Calculated properties

According to r²SCAN+D3(BJ)-ATM, CuAgHgSnS4 [I-4] has a formation energy of -0.40 eV per atom. At the optB88-vdW level, Ba2HFBr2 [#115] shows a formation energy of -2.75 eV per atom. At the PET-OMAD-S (machine-learned potential) level, Pt2TiZrCa [#119] shows a formation energy of -0.76 eV per atom. At the DFT (PBEsol) level, NbTaN [#129] shows a formation energy of -0.84 eV per atom. At the DFT (PBEsol) level, Ag2Mg [#15] shows a formation energy of -0.19 eV per atom. At the DFT (PBEsol) level, Nb2LuLaO8 [#8] shows a formation energy of -3.12 eV per atom. At the DFT (PBEsol) level, NiCo3Te8 [#148] shows a formation energy of -0.24 eV per atom. According to r2SCAN meta-GGA, Au2MgBa [#166] has a formation energy of -0.71 eV per atom. At the MS-PBEl level, WTa [#25] (remark: doubtful: it includes the strain energy of another functional's geometry) shows a formation energy of 0.07 eV per atom. According to DFT-LDA, AlInMg3S6 [#160] has a formation energy of -1.11 eV per atom. According to HSE06 hybrid DFT, Ni2Mo [#15] (remark: doubtful: it includes the strain energy of another functional's geometry) has a formation energy of 0.14 eV per atom. At the PET-OMat-S+D3(BJ) (machine-learned potential) level, ZnGa2Se2S2 [C2] shows a formation energy of -0.72 eV per atom.